1. CsGaP2 in Cmme: strained cells' levels (r2SCAN, without spin-orbit coupling) hole deformation potential 1.8 eV
2. VCrB2 (vanadium chromium boride) in Amm2, spin-orbit: if heavy: r2SCAN line resistivity at 8 nm linewidth and 300 K (square cross-section, r2SCAN with any spin-orbit coupling correction) 21.2 μΩ·cm
3. LiVO2 (lithium vanadium oxide) in R-3m, temperature: 300: Boltzmann equation in PET-OMat, on a structure that the potential relaxed and DFT didn't mean LTC at room temperature (phonon Boltzmann equation, machine-learned force field) 5.61 W/m·K, MLIP-BTE lattice thermal conductivity κ_L in the best-conducting direction at room temperature 6.81 W/m·K, lowest principal lattice thermal conductivity (LTC) at room temperature from a phonon BTE calculation with a machine learning potential (MLP) 3.19 W/m·K, κ_L,max/κ_L,min at room temperature (MLIP, BTE) 2.14, directionally averaged lattice thermal conductivity κ_L of the isotopically pure crystal at room temperature from the phonon BTE with an ML potential 5.63 W/m·K, average phonon linewidth-to-frequency ratio at room temperature from the Boltzmann transport equation with a machine-learned interatomic potential 6.21 %
4. Ca3Gd4NaNbO28Ta4Ti3 in P2/m: HSE06 calculated energy band gap 4.16 eV
5. NbV4B6 (niobium vanadium boride) in Cmmm: r2SCAN V/N 9.1 Å³ per atom
6. Mn2O4Si in Fd-3m, temperature: 300, mass of: Mn, mass: 27.0: Boltzmann equation in r2SCAN+U, with Mn's mass set to 27 (remark: without scattering by spins) directionally averaged κ_L at room temperature from the r2SCAN+U phonon BTE with one element's mass altered 9.35 W/m·K, phonon thermal conductivity κ_ph in the best heat-conducting direction at room temperature with the mass of one atomic species altered (Boltzmann transport, r2SCAN with a Hubbard U correction) 9.35 W/m·K, smallest principal value of the lattice thermal conductivity tensor at room temperature from the Boltzmann transport equation with r²SCAN+U and a modified mass for one element 9.35 W/m·K, r²SCAN+U Boltzmann-transport phonon thermal conductivity anisotropy factor (maximum/minimum) at room temperature with one element's atomic mass altered 1.00, r2SCAN+U BTE mean phonon thermal conductivity κ_ph at room temperature with no isotope disorder and the mass of one element substituted 9.38 W/m·K, a-axis phonon thermal conductivity κ_ph at room temperature (Boltzmann transport, r2SCAN with Hubbard U, one element's mass artificially changed) 9.35 W/m·K
7. Mn2NiAl2B2 (manganese nickel aluminum boride) in P2/m: r2SCAN V/N 10.2 Å³ per atom
8. O6SZn7 in R3, temperature: 300: HSE06 c-axis κ_l at room temperature obtained by solving the BTE at the HSE06 level 22.30 W/m·K
9. Y3RuO6 (yttrium ruthenium oxide) in R-3: r2SCAN heat of formation -3.14 eV atom⁻¹
10. CuCdBeAlTe4 in I-4, temperature: 300: r2SCAN+rVV10 κ_L along c at room temperature (r2SCAN-BTE) 7.07 W/m·K
11. CsRb3CaP (cesium rubidium calcium phosphide) in P4/nmm, (0 0 1)-oriented surface: r2SCAN specific surface energy 0.06 J/m²
12. MgTe2 in Pnnm, (010) surface: r2SCAN+rVV10 specific surface energy 0.46 J/m²
13. Lu2GaSi (lutetium gallium silicide) in Amm2, spin-orbit: if heavy: the bands' velocities (r2SCAN, with PBEsol's spin-orbit correction) r2SCAN plasma energy including any spin-orbit correction 3.83 eV
14. BeSiS3 in C2221: G₀W₀@r2SCAN lowest direct E_g^QP (G0W0 from r2SCAN) 4.55 eV, direct QP gap minus fundamental QP gap (G_0W_0 from r2SCAN) 0.15 eV
15. CaAu5 intermetallic in F-43m: r2SCAN magnetic moment 0.00 μB per atom
16. F3LiOTi in Pc: r2SCANh V/N 10.5 Å³ per atom